crystal  case  method  remark  shortest H-Ta distance from the solute [Å]  shortest H-Ti distance from the solute [Å]  shortest H-Si distance from the solute [Å]  Bader charge of the H solute [e]  Voronoi volume of the H solute [Å³]
interstitial H at the coincidence interface of C54 TiSi2(001) with Ta-terminated WC-type TaN(0001)  most stable site, one solute atom per 1.38 nm², matched at 7:19 surface cells, rotated by 4.2°, TaN strained by -1.2% and -1.8%, with a the shortest axis and c the longest  r2SCAN meta-GGA  an idealized interface, with no sites tried inside the TaN; the host has moments that may be an artifact  1.92  1.94  2.43  -0.67  9.6